Compound  Space group  Case  Functional  Remark  Result
otherwise clean silicon (001)-(2×1) surface whose top atomic layer is germanium  -  reaction SiHCl2* → SiCl2* + H* (decomposition of an adsorbed fragment; the group's H moves to a surface Ge atom that is two bonds from its site) at the two atoms of one dimer (Ge-SiHCl2 and Ge-H), 2.36 nm² cell  RPBE//r2SCAN+rVV10  r2SCAN+rVV10 missed its lab check on barriers; a bare dimer is flat rather than buckled in some state; a lower path may exist; a spin crossing wasn't calculated; its electronic state is in doubt; the reference surface relaxed to a lower form  ΔE‡ 1.33 eV; reverse barrier height E_b,rev 0.32 eV
reaction Ti(CH3CH(CH3)O)2* → Ti(CH3CH(CH3)O)(CH3C(CH3)O)* + H* on Si/Ti-terminated C54-TiSi2(131) (axes a < b < c)  -  -  harmonic transition-state theory on RPBE//rev-vdW-DF2  the barrier may be too low, as DFT didn't follow the whole path  log10(k_f/s⁻¹) at 200 °C 2.1; log10(k_f/s⁻¹) at 300 °C 3.9; log10(k_f/s⁻¹) at 400 °C 5.2; log10 of the reverse rate constant in s⁻¹ at 300 °C, per site at unit coverages 7.8
cubic Sc2O3  -  Sr replacing Sc (SrSc), on the 8a site with 6 O neighbours at a mean 2.12 Å  r2SCAN with HSE06 band edges + a polaron self-interaction correction  a lower state may be missing; a charge may not be stable; this method missed its lab check on levels  E_ZPL (electron capture, initial charge 0) 4.71 eV; lattice reorganization energy λ (e⁻ capture, initial q = 0) 1.19 eV; mean energy of the phonons coupled to electron capture by a center of charge 0 62 meV; lower bound on the HR factor for electron capture at charge 0 19.3; classical electron capture barrier for charge state 0 2.61 eV; FWHM at 300 K of the luminescence from electron capture by a centre of charge 0 0.70 eV
beta-Ga2O3  -  Be replacing Ga paired with the O vacancy (BeGa–VO), on the Ga site with 4 O neighbours at a mean 1.84 Å and the O site with 3 Ga neighbours at a mean 1.91 Å, net spin 1 μB at charge 0 and 0 μB at charge -1, in a metastable form at charge -1  HSE  one charge is never the lowest (negative U); such values missed their lab check  reorganisation energy λ for q = 0, starting at the q = -1 equilibrium geometry 1.92 eV; Huang–Rhys factor in charge state 0, starting from the geometry of charge state -1 74; accepting-mode phonon energy ħΩ for charge state 0, along the 0/-1 configuration coordinate 23 meV; accepting-mode phonon energy ħΩ for charge state -1, along the 0/-1 configuration coordinate 23 meV
Cl diffusion along the coincidence interface of Ir(111) with two sheets of graphene  -  matched at 13:16 surface cells, rotated by 13.9°, graphene strained by -0.5% and -0.5%  r2SCAN+rVV10  the same calculation in r2SCAN missed its lab check; an idealized interface  segregation energy, E_seg, with respect to the most stable bulk site in Ir (negative for attraction) -4.49 eV
gallium zinc oxide (amorphous, 5 Ga per 1 Zn)  -  nearest metal to an H on metal at an O vacancy holding two H (charge +2)  HSE06 ΔSCF on r2SCAN geometries  not checked against measurements; a learned potential made the glass; without the cell's charged background, about 0.2 eV higher per unit of positive charge  Ga 2p ⟨ΔE_b⟩ over 8 Ga sites (zero at the mean Ga binding energy of the film without defects) 0.35 eV; min. ΔBE(Ga 2p) (8 Ga sites, vs. mean Ga BE of the defect-free film) 0.05 eV; Ga 2p binding energy minus its mean over Ga atoms in the defect-free film, highest of 8 sites where the atom in question is Ga 0.82 eV
saddle point for the gas-phase Ti(CH3)Cl3 + SiH2Cl2 → Ti(SiHCl2)Cl3 + CH4 silylation reaction  -  singlet path  ωB97X-D3(BJ)  -  Ti-C distance (breaking bond) 2.21 angstrom; order of the breaking titanium-carbon bond from Mayer analysis 0.80; H-Si distance (breaking bond) 1.75 angstrom; order of the breaking hydrogen-silicon bond from Mayer analysis 0.35; length of the forming Ti–Si bond 2.70 angstrom; MBO(Ti···Si) for the bond being formed 0.52
H* on O-precovered, Si-terminated tetragonal WSi2(112) (14.5 O/nm²)  -  1.24 nm² cell  rev-vdW-DF2  this method missed its lab check on clean surfaces; the surface itself rearranges; the layer rearranges into a lower form than its reference; may include a further rebuilding of the surface  formation energy E_f with respect to gaseous H2 -0.46 eV; ΔE_ads relative to the clean surface (positive = weaker adsorption) 0.12 eV
indium zinc oxide (amorphous, 5 In per 1 Zn)  -  O atom (bonded to 4 In; 3.85 Å from the defect) at interstitial H (charge -1; as a hydroxyl; nearest metals Zn at 2.2 Å, In at 2.4 Å, In at 2.5 Å, In at 2.7 Å and In at 3.1 Å)  r²SCAN  not checked against measurements; a learned potential made the glass; the structure isn't a minimum in HSE06; it may ionize in a larger cell; metals trap two of the electrons, and in HSE06 such forms are almost never as stable as charge +1; includes a lasting rearrangement of the glass; without the cell's charged background, about 0.2 eV higher per unit of positive charge; with the core hole its sign may differ  initial-state contribution to the O 1s binding energy shift from the average over O atoms in the defect-free film -0.57 eV; O 1s binding energy shift without final-state effects, relative to the same atom in the absence of the defect -0.48 eV
Zn_In-H complex near the a-HfO2/a-In2O3 interface  -  3.1 Å into the amorphous In2O3 from interface 1  HSE  one site in one model; shallow levels aren't counted; its depth differs with its charge  thermodynamically stable charge state with E_F at the valence band maximum of amorphous In2O3 2 e; charge state of lowest formation energy at the conduction band minimum of amorphous In2O3 0.00 e
monoclinic ZrO2  -  La replacing Zr paired with Ti replacing Zr (LaZr–TiZr), in its lowest form at each charge  HSE  not checked against measurements  trap level E_t − E_v (-1/-2) 4.14 eV; pressure coefficient of the (-1/-2) charge transition level with respect to the valence band edge 13 meV/GPa; d(E_C − E_T)/dp, -1/-2 level -16 meV/GPa
rutile SnO2  P42/mnm  Y on Sn's site, net spin 1 μB at charge 0 and 0 μB at charge -1  DD-r2SCAN  such values missed their lab check  E_em^vert (e⁻ capture, initial q = 0) 1.42 eV; vertical excitation energy from the VBM to the defect level, initial charge state 0 2.57 eV
splitting of surface-bound N2H4 into surface-bound NH2NH and H on the iridium (211) surface already carrying 1.6 ethylcyclopentadienyl ligands per square nanometer  -  1.82 nm² cell  harmonic transition-state theory on RPBE//rev-vdW-DF2  any barrier to entering the layer is left out  log10 of the unblocked reaction probability per gas-surface encounter at 300 °C (no blocking by the layer) -2.8
rocksalt MgO  -  Li replacing Mg (LiMg), charge 0, spin 1/2, about C4v symmetry, nucleus: Li with 6 O at 1.97 to 2.30 Å, part of the defect, 2.3 Å from the atom with the most spin  PBEsol on HSE06 geometries  HSE06, which gave the structure, may spread the hole too far  ⁷Li isotropic hyperfine coupling constant -2.03 MHz; anisotropic ⁷Li hyperfine constant b (A∥ = a + 2b) 0.82 MHz; ⁷Li quadrupolar coupling constant C_Q 0.03 MHz; spin-up minus spin-down electron count in the atom's Voronoi cell 0.001 electrons
TaAs  I41md  free-standing 1.17 nm thick (001) film, 8 atomic layers, unlike faces with the top one Ta-terminated, with 8.4 O atoms/nm² adsorbed in an ordered layer on the top face, 300 K, current along the less conductive in-plane <100> axis, by projection on atomic spheres  r²SCAN  -  ballistic conductance projected onto the O adsorbate, normalized to the total 2.9 %; proportion of the total ballistic conductance G_bal in atomic plane 1 from the top (a plane of tantalum) 48.7 %; proportion of the total ballistic conductance G_bal in atomic plane 2 from the top (a plane of arsenic) 3.6 %; proportion of the total ballistic conductance G_bal in atomic plane 3 from the top (a plane of tantalum) 11.3 %; proportion of the total ballistic conductance G_bal in atomic plane 4 from the top (a plane of arsenic) 1.6 %; proportion of the total ballistic conductance G_bal in atomic plane 5 from the top (a plane of tantalum) 7.3 %
Ni  Fm-3m  open step along [11-2] on the (111) surface, unreconstructed, one layer high, from the vicinal (243) surface with terraces 7.3 Å wide  GGA-PBEsol  such dipoles came out smaller than the few measured ones  step-induced dipole moment μ per edge repeat (μ > 0 lowers the work function) 0.314 D
solid C12H27S3Sb (SMILES CC(C)(C)[S][Sb]([S]C(C)(C)C)[S]C(C)(C)C)  -  molecular crystal, space group P63, 2 formula units per primitive cell, an ordered model of a disordered crystal  rev-vdW-DF2  this method missed its lab check on differences between like compounds  ΔZPVE (solid → vapor) -1.9 kJ/mol
reaction Rh(EtCp)(chd)* → Rh(cyclo[C(CHCH3)CHCHCHCH])(chd)* + H* on Rh(211) precovered with 1.1 (EtCp) per nm²  -  1.78 nm² cell, chd: 1,3-cyclohexadiene  optB88-vdW//rev-vdW-DF2  the same calculation in rev-vdW-DF2 missed its lab check on clean surfaces' barriers; an adsorbate's ring lies on the surface, and has nearly left its metal; DFT didn't follow the whole path  E_a from the adsorbed reactant 0.68 eV
diamond(111) with each topmost C atom bonded to one H atom  -  band of the antisymmetric deformation of CH3 bonded to N (mixed with the umbrella of CH3 bonded to N; 12 modes per cell) at the reacting site after the step C-H* + Hf(NMe2)4 → C-Hf(NMe2)3* + HNMe2, 0.9 nm² cell  rev-vdW-DF2  not checked against measurements; the product may have lower forms  infrared band strength per cell for out-of-plane polarisation 17 km/mol
α-cristobalite SiO2 (101) with silanol number α_OH = 4.9 nm⁻² (single silanols)  -  C atom (in C4H10InO3; bonded to 2 H, C and In) of the adsorbed product of the step O-InEt2* + O3 → O-InEt(OOOEt)* (earlier: InEt3 binds at O-H and loses Et as C2H6), coverage 0.61 per nm²  r2SCAN ΔSCF on r2SCAN+rVV10 geometries  not checked against measurements; the product may have lower forms  core-level C 1s binding-energy shift (relative to C bonded to 2 H, C and In in gaseous InEt3) 0.69 eV; initial-state part of the C 1s shift (relative to C bonded to 2 H, C and In in gaseous InEt3) 1.24 eV; final-state (screening) part of the C 1s shift (relative to C bonded to 2 H, C and In in gaseous InEt3) -0.55 eV
LaAlO3 glass  -  reaction Al-O + H2 → Al-H + H-O of one molecule with one Al-O bond, at one 1.76 Å bond picked for a low transition state, with the attacked Al bonded to 4 O, and the leaving O to 1 Al and 3 La at angles of 84°, 123° and 131° to the bond  PBE0-D3(BJ) on r2SCAN+rVV10 geometries  a learned potential made the glass; the attacked bond doesn't fully break  calculated Γ-point electronic gap of the cell in the reaction's final state 5.74 eV
aqueous-phase reaction of F⁻ with Si(SiH3)(OH)2-SiH3 (Si cluster model) that breaks the Si-Si bond  -  4 further explicit waters, etchant at 1 mol/L, associative path  ωB97M-V/SMD//B3LYP-D4  this method missed its lab check  gas-phase electronic contribution to ΔG‡ at 25 °C -70.2 kJ/mol; implicit-solvent correction to the activation free energy at 25 °C 39.4 kJ/mol; zero-point energy contribution to the Gibbs free energy of activation at 25 °C 11.9 kJ/mol; ΔH‡_thermal (25 °C, excl. ZPE) -2.4 kJ/mol; entropy term (-TΔS) of the free energy barrier at 25 °C 59.9 kJ/mol
amorphous In-Ga oxide (In:Ga = 2:1)  -  In atom (bonded to 5 O; 3.01 Å from the defect) at interstitial H (charge +1; as a hydroxyl; nearest metals In at 2.5 Å, In at 2.6 Å, In at 2.8 Å, Ga at 2.9 Å and In at 3.0 Å)  r²SCAN  such values missed their lab check, which had only other elements; a learned potential made the glass; includes a lasting rearrangement of the glass  C_Q(¹¹⁵In) -144 MHz; η (EFG) 0.86
cubic Au  Fm-3m  free-standing 0.71 nm thick (111) film, 3 atomic layers, with 6.8 F atoms/nm² adsorbed in an ordered layer on the top face, 300 K, current along [1-21]  RPBE on rescaled r2SCAN geometries  not checked against measurements  width-normalized ballistic conductance at ΔE_F = -0.2 eV 6.39 G₀/nm; width-normalized ballistic conductance at ΔE_F = -0.1 eV 6.51 G₀/nm; width-normalized ballistic conductance at ΔE_F = +0.1 eV 6.61 G₀/nm; width-normalized ballistic conductance at ΔE_F = +0.2 eV 6.64 G₀/nm